formula & symmetry & system & theory & remark & static dielectric constant κ \\
\hline
Sr2TaNbF14 & Pm & - & r2SCAN+D3(BJ)-ATM & - & 8 \\
ZnHOF & R3m & started as R3m & DFT-r2SCAN & - & 7 \\
Sc$_2$SbAsSe$_6$ & Pm & - & DFT-PBEsol & doubtful & 50 \\
Ba$_2$SrLa$_3$N$_3$O$_3$ & Cm & - & r2SCAN+D3(BJ) & - & 47 \\
KNa$_2$ZnH$_5$ & Immm & - & DFT-PBEsol & - & 14 \\
cesium dichloroiodide & P6$_3$/mmc & on the lattice of RbICl2 & DFT-r2SCAN & - & 5 \\
InGaY$_2$N$_4$ & R3m & +3.6% uniaxial strain along [11-20], other dimensions held & DFT-r2SCAN & doubtful & 15 \\
LaAsO4 & I41/a & - & r2SCAN+D3(BJ)-ATM & - & 14 \\